Computed values

Compound; Space group; Case; Method; Remark; Result
wurtzite GaN; P63mc; Al on Ga's site next to a vacancy of Ga, net spin 2 μB at charge +1 and 3 μB at charge 0, in a metastable form at charge +1; HISS; "may be a broken-symmetry spin state; the spin is unsure; such values missed their lab check"; "vertical emission energy if radiative (electron capture at charge +1) 2.23 eV; vertical photoionization energy (electron release from charge 0) 3.55 eV; vertical emission energy if radiative (hole capture at charge 0) 0.51 eV; vertical photoionization energy (hole release from charge +1) 1.83 eV"
bare Mo(110); -; band of the wag of NH2 bonded to two Mo (one mode per cell) at the reacting site before the step NH2* → NH* + H* (earlier: NH2 is adsorbed alone), 1.1 nm² cell; r2SCAN+rVV10; such values missed their lab check in r2SCAN+rVV10; "harmonic wavenumber 694 cm-1; harmonic wavenumber with D in place of H 534 cm-1"
adsorbed palladium cluster of 6 atoms on clean TaC(100); -; lowest-energy non-flat-lying structure; r2SCAN+rVV10; -; "shortest Pd-Pd distance within the cluster 2.65 Å; shortest distance to a surface C atom 2.01 Å; net Bader charge on the cluster -1.35 e; net Hirshfeld spin moment on the cluster 0.0 μB; adhesion energy against the free cluster frozen in this shape (positive if bound) 14.37 eV"
substrate-free HfO2 film 6 cation layers thick, cut parallel to the (100) plane of the antipolar Pbca crystal; -; indexed with a = 10.0 Å, b = 5.2 Å, c = 5.0 Å, coverage of 2 H2O per 26 Å² on each surface; one-shot HSE06 on r2SCAN+rVV10 orbitals and geometries; "the same calculation in r2SCAN+rVV10 missed its lab check; the bare film is only metastable"; energy change from the bare film (per H2O taken up, negative if favorable) -1.631 eV
Al1 Sc1; Pm-3m, cubic; lithium diffusion via vacancies, occupying the Sc lattice site, associated with a missing Sc atom; optB86b-vdW on r2SCAN geometries; not checked against measurements; solute-vacancy binding energy (positive if they attract) 0.03 eV
zircon-type ZrSiO4; -; vanadium replacing zirconium; r2SCAN with HSE06 band edges; this method missed its lab check on levels; "zero phonon line (electron capture at charge 0) 3.54 eV; relaxation energy (electron capture at charge 0) 1.21 eV; mean phonon energy (electron capture at charge 0) 66 meV; lower bound on the Huang Rhys factor (electron capture at charge 0) 18.2; classical barrier to nonradiative capture (electron capture at charge 0) 1.12 eV; emission width at 300 K (electron capture at charge 0) 0.72 eV"
the reaction Co(EtCp)* + H* → Co* + EtCpH* on Co/Si-terminated CoSi2(110); -; EtCpH: 1-ethylcyclopentadiene; harmonic transition-state theory on optB88-vdW//rev-vdW-DF2; the same calculation in rev-vdW-DF2 missed its lab check on barriers; "log10 of the forward rate constant in s⁻¹ (200 °C, per site at unit coverages) 3.4; log10 of the forward rate constant in s⁻¹ (300 °C, per site at unit coverages) 5.1; log10 of the forward rate constant in s⁻¹ (400 °C, per site at unit coverages) 6.3; log10 of the backward rate constant in s⁻¹ (300 °C, per site at unit coverages) 3.0"
aqueous [In(C3H4N2)2(OH)(H2O)3]²⁺; -; "octahedral, singlet, ligand bound by 2 ring N, protonated at ring N ×2; ligand, in any protonation state: pyrazole"; ωB97M-V/SMD//B3LYP-D4 with no outer waters; -; "HOMO energy -10.037 eV; LUMO energy (may be a diffuse state) 0.158 eV; continuum solvation energy -798.9 kJ/mol; dipole moment (about the center of mass) 7.20 D"
HfO2 (polar orthorhombic, No. 29) doped with Ca and W on 3.12% and 3.12% of the cation sites respectively; -; fully relaxed, single Hf30CaWO64 SQS; HSE06; not checked against measurements; calculated band gap (counting any defect levels) 4.01 eV
polar orthorhombic (Pca21) ZrO2 with N on 3.12% of the anion sites and compensating vacancies on 1.56% of the O sites; -; clamped to the polar phase's (001) plane at +2% biaxial strain, in its own lowest orientation, Zr32O61N2 cell; r2SCAN+rVV10; not checked against measurements; "shortest edge of the pseudocubic cell 5.006 Å; middle edge of the pseudocubic cell 5.166 Å; longest edge of the pseudocubic cell 5.372 Å"
isolated Mg adatom at a close-packed step edge of Pt(100); -; -; transition-state theory on r2SCAN+rVV10; "this method missed its lab check on barriers; the program warned about an electronic state"; "rate per path of hopping along the step's foot (25 °C) 79000 s⁻¹; rate per path of hopping along the step's foot (100 °C) 3e+06 s⁻¹; rate per path of hopping along the step's foot (250 °C) 1.9e+08 s⁻¹; rate per path of hopping along the step's foot (400 °C) 1.9e+09 s⁻¹"
RhAl; Pm-3m; Zr migration by the vacancy mechanism, on Rh's site, paired with a vacancy of Rh; PBEsol on r2SCAN geometries; "the same calculation in r2SCAN missed its lab check; may not be converged with the cell's size; an upper bound"; activation energy of diffusion at a fixed vacancy concentration 3.44 eV
bare tetragonal SrTiO3(001), TiO2-ended; -; ordered monolayer of the carboxylic acid C5H10O2 (R-COOH → RCOO* + H*, R = butyl, H* on a surface anion), 3-molecule cell, 4.95 molecules/nm²; r2SCAN+rVV10 on rev-vdW-DF2 geometries; not checked against measurements; reaction energy per molecule (from the uncoated surface and the gas, negative if favourable) -2.19 eV
aqueous [Co(C5H7O2)(H2O)4]²⁺ + e⁻ = [Co(C5H7O2)(H2O)4]⁺; -; ligand, in any protonation state: acetylacetonate; r2SCAN-D4/SMD//B3LYP-D4 with 12 explicit outer waters; the method's mean absolute error on like measurements is 0.30 V; standard reduction potential vs SHE 0.49 V
B2 Nb1; P6/mmm, hexagonal; germanium hopping between interstitial positions; optB86b-vdW on r2SCAN geometries; not checked against measurements; energy of the true interstitial above the lowest form, where it takes a host atom's site 3.14 eV
amorphous gallium-zinc oxide (5:1 Ga:Zn); -; "Ga atom (bonded to 4 O; 2.45 Å from the defect) at interstitial H (charge +1; as a hydroxyl; nearest metals Ga at 2.4 Å, Ga at 2.4 Å, Ga at 2.5 Å, Ga at 2.9 Å and Zn at 3.1 Å)"; r2SCAN; "such values missed their lab check; a learned potential made the glass"; "quadrupole coupling C_Q of ⁷¹Ga 14.0 MHz; field-gradient asymmetry η 0.89"
initially bare β-Si3N4(10-10), then modified (added HF: 6.8 per nm²); -; recoil ejection of SiF2 from the surface, SiF2 with 2 Si-N bonds to the surface given a translational kick straight out along the normal, its Si starting 2.26 Å under the highest atom, in a 1.32 nm² cell at 0 K; RPBE on r2SCAN geometries; not checked against measurements; frozen-atom removal energy (to take neutral SiF2 far away with every atom frozen) 6.95 eV
Al1 C1 V2; P6_3/mmc, hexagonal; chlorine hopping between interstitial positions, 2D diffusion in (001), highest-energy transition state, Cl next to 3 V + 3 Al + 1 C; r2SCAN; -; "Bader charge of Cl -1.46 e; Bader volume of Cl 16.7 Å³"
polar orthorhombic (Pca21) Hf0.5Zr0.5O2; -; (011) film with εxx = εyy = -1% in the film plane, one Hf16Zr16O64 SQS supercell, homogeneous reversal via space group Pbcm, O atoms traversing the cation planes; r2SCAN+rVV10; -; "mean travel of the anions relative to the cations 0.678 Å; effective charge of an anion over its travel -2.02 e"
oxygen-doped cubic BN (space group F-43m), 3.12% N-site substitution, 2.7×10²¹ cm⁻³; -; periodic neutral impurities, r2SCAN lattice of the undoped host, spin-orbit coupling neglected; TASK on r2SCAN geometries; not checked against measurements; "shift on doping of the lowest level into which the conduction band edge splits -0.655 eV; spectral weight of the lowest level into which the conduction band edge splits 31 %; shift on doping of the second-lowest level into which the conduction band edge splits 0.075 eV; spectral weight of the second-lowest level into which the conduction band edge splits 67 %"
Al; Fm-3m, cubic; substitutional silver impurity (Ag(Al)); RPBE on r2SCAN geometries; not checked against measurements; solution energy (against bulk Ag) 0.05 eV
hydrogen-passivated Si0.5Ge0.5(100)-2×1 surface with a single H bonded to every dimer atom; -; etch step H2O2(g) → H2O (near the surface, with no covalent bond to it) + O (on the site's neighbour Si and a further Si), with the surface's Si-Si parted (the first reaction of H2O2 near the Ge-Si back bond of (*Ge)(*Si)(*SiH)GeH), near the site: one Si that starts bonded to Si at 2.34, Si at 2.36, Si at 2.39 and Ge at 2.40 Å, 1.22 nm² cell; transition-state theory on r2SCAN+rVV10; "this method missed its lab check on barriers; another bond may react more easily; one random arrangement of the alloy"; "log10 of the rate of crossing the barrier in s⁻¹ (from the gas at 1 Torr, per free site, 25 °C) -5.0; log10 of the rate of crossing the barrier in s⁻¹ (from the gas at 1 Torr, per free site, 250 °C) -1.9; log10 of the rate of crossing the barrier in s⁻¹ (from the gas at 1 Torr, per free site, 600 °C) -0.1; log10 of the rate constant of crossing the barrier in s⁻¹ (from the adsorbed state, 25 °C) 0.3; log10 of the rate constant of crossing the barrier in s⁻¹ (from the adsorbed state, 250 °C) 5.2; log10 of the rate constant of crossing the barrier in s⁻¹ (from the adsorbed state, 600 °C) 7.9"
CF3C(O)CC(CF3)O on Al/Cu-terminated θ-CuAl2(101); -; -; rev-vdW-DF2; -; "net Bader charge on the adsorbate -3.29 e; work function change on adsorption (one adsorbate per 1.88 nm²) 0.38 eV; highest harmonic wavenumber of the adsorbate 1514 cm-1"
amorphous indium-zinc oxide (1:2 In:Zn); -; "Zn atom (with a share of the trapped electrons; neighbours O at 1.96, 1.99 and 2.00 Å; nearest metal Zn at 2.72 Å; 3.24 Å from the defect) at an O vacancy holding one H (charge -1; as H on metal; the missing O was bonded to 2 In and 2 Zn; nearest metals Zn at 1.9 Å, In at 2.1 Å, In at 2.3 Å, Zn at 2.7 Å and Zn at 3.2 Å)"; HSE06 ΔSCF on r2SCAN geometries; "not checked against measurements; a learned potential made the glass; it may ionize in a larger cell; metals trap two of the electrons, and in HSE06 such forms are almost never as stable as charge +1; without the cell's charged background, about 0.2 eV higher per unit of positive charge"; core-level Zn 2p binding-energy shift (relative to its element's mean in the defect-free film) -0.53 eV
the reaction TaI* → Ta* + I* on Si-terminated TaSi2(10-12) precovered with 15.7 Si per nm²; -; 1.53 nm² cell; harmonic transition-state theory on optB88-vdW//rev-vdW-DF2; "the same calculation in rev-vdW-DF2 missed its lab check on clean surfaces' barriers; the surface itself rearranges; the layer rearranges into a lower form than its reference; counts from the reactant's rearranged layer; the top may be too high, as its layer is in a higher form than the reactant's; the layer is metastable"; "log10 of the forward rate constant in s⁻¹ (200 °C) 1.9; log10 of the forward rate constant in s⁻¹ (300 °C) 3.7; log10 of the forward rate constant in s⁻¹ (400 °C) 4.9"
(110) face of silicon with every top atom singly terminated by hydrogen and a subsequent HCl loading of 0.8 nm⁻²; -; recoil ejection of Cl from the surface, single trajectory, Cl bonded to 1 surface Si atom and 0.85 Å lower than the highest atom, given 5.128 eV of kinetic energy along the outward normal, 1.25 nm² supercell, T = 0 K; r2SCAN molecular dynamics; -; "force pulling the Cl back (at 10.04 fs) 2.27 eV/Å; force pulling the Cl back (at 21.86 fs) 2.17 eV/Å; force pulling the Cl back (at 35.03 fs) 1.80 eV/Å; force pulling the Cl back (at 50.43 fs) 1.42 eV/Å; force pulling the Cl back (at 72.43 fs) 0.69 eV/Å; force pulling the Cl back (at 96.63 fs) 0.31 eV/Å"
hydroxylated α-Al2O3(0001), with 15.3 bridging OH per nm²; -; "band of the antisymmetric Al-C stretch of CH3 bonded to Al (the lower in wavenumber of 2 such; 2 modes per cell) at the reacting site after the step O-SiMe3* + Al2Me6 → O-Al2Me5* + SiMe4 (earlier: SiMe3(NMe2) binds at O-H and loses NMe2 as HNMe2), 1.4 nm² cell"; rev-vdW-DF2; "such values missed their lab check in r2SCAN+rVV10; the product may have lower forms; less sure, as it couples to atoms that were held"; harmonic wavenumber (intensity-weighted mean) 578 cm-1
bare, unpassivated NiSi(010) (space group No. 62, Pnma setting, b shortest); -; "C atom (bonded to H and 2 C; one of 2 alike) of intact adsorbed CoCp2, θ = 0.89 nm⁻²"; PBEsol ΔSCF on r2SCAN+rVV10 geometries; "not checked against measurements; the thin slab distorts; the surface is metastable, as it has a lower form; partly dissociated, with a bond stretched by over 18%; a bond of the surface opens"; core-level C 1s binding-energy shift (relative to C bonded to 4 H in gaseous CH4, after adding the adsorbate-free surface's work function) -1.91 eV
initially bare wurtzite ZnO(10-10) with 1.5 × 10¹⁴ O cm⁻² each replaced by 2 Br; -; 1.34 nm² slab cell; r2SCAN+rVV10; a rebuilt layer, which a real surface needn't reach; shift of the vacuum level from the unmodified surface (against the potential deep in the slab) 0.05 eV
A-type La2O3; -; fluorine–zirconium complex (F(O)–Zr(La)), charge -1, spin 1/2, on the O site with 6 La at a mean 2.73 Å, about C1 symmetry, nucleus: La with 7 O at 2.31 to 2.78 Å, 6.68 Å from the atom with the most spin; r2SCAN on HSE06 geometries; the cell is far too small for this state; net spin on the atom (in its Voronoi cell) 0.005 electrons
w-AlN; -; cobalt at an interstitial site (Co(i)), -1 charge state, 1 × 10²⁰ defects per cm³, at 300 K within the relaxation time approximation, excluding scattering by free carriers; HSE06 (partly with r2SCAN force constants) + T-matrix and Boltzmann transport; "the same calculation in r2SCAN missed its lab check on dopants that give free carriers; the defect's scattering is probably a little low; from a small supercell, whose images affect the defect strongly"; "phonon frequency (below which 50% of the heat is carried) 3.1 THz; phonon mean free path (below which 50% of the heat is carried) 460 nm"
(101)-oriented alpha-cristobalite SiO2 with a silanol number of 4.9 OH/nm2 (all single silanols); -; "reaction O-SiH(NMe2)2* + NH3 → O-Si(NH2)(NMe2)2* + H2 (co-reactant's ligand exchange; following O-H* + SiH(NMe2)3 → O-SiH(NMe2)2* + HNMe2; the grafted Si is bonded to one O of the surface), A_cell = 1.63 nm²"; r2SCAN+rVV10; "this method missed its lab check on barriers; a higher saddle may lie on the way"; "activation barrier (from the adsorbed state) 1.54 eV; transition-state energy (relative to the separated reactants) 0.90 eV; reverse barrier (from the adsorbed products) 1.15 eV"